Simulation summary

Within HSE06, RbCu2I3 in Cmcm is found to have a calculated VBM–CBM gap of 3.55 eV.